DFT results

Compound; Space group; System; Functional; Result; measured
beta-HgS; -; -; vdW-DF3-opt1; formation energy from the elements -0.20 eV/atom; formation enthalpy = -54 kJ/mol (β, cubic)
Pt2Al3; P6_3/mmc; at a pressure of 6 GPa; r²SCAN-L; D(E) averaged from about 0.2 eV below to about 0.2 eV above EF 0.397 states/eV per atom; -